DFT results

Within r2SCAN ΔSCF on r2SCAN+rVV10 geometries, a C atom (in C7H18NSi, which has no bond to the surface; bonded to 3 H and Si; one of 3 alike) of reacted trimethyl(pyrrolidino)silane (turned into C7H18NSi (with H from the slab, with no bond to the surface)) on OH-terminated amorphous SiO2 (4.1 OH nm⁻²) (adsorbate coverage of 0.69 per nm²) (remark: not checked against measurements; one small patch, and a learned potential made the glass; the surface is metastable, as it has a lower form; other products may be lower) is found to have a core-level C 1s binding-energy shift (relative to C bonded to 3 H and Si in gaseous SiMe3(NC4H8)) of 0.90 eV, an initial-state part of the C 1s shift (relative to C bonded to 3 H and Si in gaseous SiMe3(NC4H8)) of 1.37 eV and a final-state (screening) part of the C 1s shift (relative to C bonded to 3 H and Si in gaseous SiMe3(NC4H8)) of -0.47 eV.